Calculated properties

monazite-type NdAsO₄ by DFT-r2SCAN → electron mass in a direction 18° away from the perpendicular to the b–c plane 0.47 m₀, electron effective mass along b 0.50 m₀, me* (18° from [001]) 0.52 m₀
RbVS2 in C2/c by r2SCAN+rVV10 → average Bader charge of Rb 0.84 e, average Bader charge of V 1.39 e, average Bader charge of S -1.11 e
PuCe₃Tl₃S₈ in R3̄m by r2SCAN+rVV10 → E_f -1.69 eV atom⁻¹
MnZn₃O₄ in I4̄2m by r2SCAN+U → number of electrons in occupied 3d states per Zn atom 9.9, zinc 3d band centre (filled states only, valence band top at zero) -5.22 eV, number of electrons in occupied 3d states per Mn atom 5.2, manganese 3d band centre (filled states only, valence band top at zero) -2.24 eV, number of electrons in occupied 2p states per O atom 5.4, oxygen 2p band centre (filled states only, valence band top at zero) -3.63 eV